DFT results

| formula | symmetry | system | theory | remark | result |
|---|---|---|---|---|---|
| Si₂N₂O | Cmc2₁, #36 | O_N–F_O complex, charge -2, atom: O with 2 Si at 1.60 to 1.76 Å, 2.4 Å from the defect | r²SCAN ΔSCF | such values missed their lab check | core-level O 1s binding-energy shift (relative to the perfect crystal) -2.63 eV; initial-state part of the O 1s shift (relative to the perfect crystal) -2.32 eV; final-state (screening) part of the O 1s shift (relative to the perfect crystal) -0.31 eV |
| amorphous HfO₂ film surface with an areal OH density of 6.7/nm² | - | reaction C2H5O* + H* → EtOH at a full inhibitor layer of ethanol (bound by EtOH + OH* → C2H5O* + H2O; 5.9 per nm²), 1.19 nm² cell | transition-state theory on optB88-vdW//r²SCAN+rVV10 | r2SCAN+rVV10 missed its lab check on layers' densities and losses; one patch of a glass that a learned potential made | Arrhenius activation energy of the forward reaction (250 °C) 0.43 eV; log10 of the rate constant of the forward reaction in s⁻¹ (250 °C) 9.6; log10 of the reverse rate constant in s⁻¹ (250 °C) 10.3; Arrhenius activation energy of desorption of the gaseous product (250 °C) 0.77 eV; log10 of the rate constant of desorption of the gaseous product in s⁻¹ (250 °C) 9.8 |
| 4H-SiC | - | Ni_Si, in its lowest form at each charge | r2SCAN | not checked against measurements | transition level above valence band (-1/-2) 2.14 eV; pressure coefficient of the transition level's height above the valence band (-1/-2) 8 meV/GPa; pressure coefficient of the transition level's depth below the conduction band (-1/-2) -6 meV/GPa |
| AlN(0001) with every outermost Al singly capped (NH₂:NH₃ = 3:1), following NH₂ → Br ligand exchange at 1.0 nm⁻² | - | 1.00 nm² cell | rev-vdW-DF2//r²SCAN+rVV10 | the polar slab has an unscreened field | shift of the vacuum level from the unmodified surface (against the potential deep in the slab) 0.57 eV |